First-principles data

A Ga atom (neighbours O at 1.78, 1.80 and 1.80 Å; nearest metal Zn at 2.99 Å; 2.55 Å from the defect) at an O vacancy (charge +2; the missing O was bonded to 3 Ga and 1 Zn; nearest metals Ga at 2.4 Å, Ga at 2.4 Å, Ga at 2.5 Å, Zn at 2.7 Å and Zn at 3.0 Å) in a-Ga-Zn-O (cation ratio Ga:Zn = 2:1) was studied in LAK ΔSCF on r²SCAN geometries (remark: not checked against measurements; a learned potential made the glass; includes a lasting rearrangement of the glass; without the cell's charged background, about 0.2 eV higher per unit of positive charge), where its core-level Ga 2p binding-energy shift (relative to its element's mean in the defect-free film) equals 1.07 eV.
Within r²SCAN ΔSCF, Ga on Al's site next to Mg on Al's site in α-Al2O3 (R-3c) (charge -1, atom: Ga with 6 O at 1.87 to 2.10 Å, part of the defect) (remark: such values missed their lab check, which had only other elements) is found to have a core-level Ga 2p binding-energy shift (relative to Ga on Al's site at charge 0) of -0.50 eV, an initial-state part of the Ga 2p shift (relative to Ga on Al's site at charge 0) of -0.51 eV and a final-state (screening) part of the Ga 2p shift (relative to Ga on Al's site at charge 0) of 0.01 eV.
Within HSE06 ΔSCF on r²SCAN geometries, F on O's site next to In on Ga's site in β-Ga2O3 (C2/m) (charge +1, on the Ga site with 6 O at 1.94 to 2.07 Å and the O site with 3 Ga at 1.84 to 1.94 Å, atom: Ga with 3 O at 1.80 to 1.81 Å and 1 F at 1.93 Å, 1.9 Å from the defect) (remark: such values missed their lab check, which had only other elements) is found to have a core-level Ga 2p binding-energy shift (relative to the same site in the perfect crystal) of 1.08 eV and a core-level Ga 2p binding-energy shift (relative to the mean over Ga's sites in the perfect crystal) of 1.13 eV.
A Ga atom (neighbours O at 1.81, 1.85 and 1.95 Å; H at 1.55 Å; nearest metal Ga at 2.73 Å; 1.55 Å from the defect) at an O vacancy holding one H (charge +1; as H on metal; the missing O was bonded to 3 Ga; nearest metals Ga at 1.6 Å, Ga at 2.0 Å, Ga at 3.0 Å, Ga at 3.1 Å and Zn at 3.3 Å) in a-Ga-Zn-O (cation ratio Ga:Zn = 5:1) was studied in r²SCAN ΔSCF (remark: not checked against measurements; a learned potential made the glass; includes a lasting rearrangement of the glass; without the cell's charged background, about 0.2 eV higher per unit of positive charge), where its core-level Ga 2p binding-energy shift (relative to its element's mean in the defect-free film) equals -0.06 eV.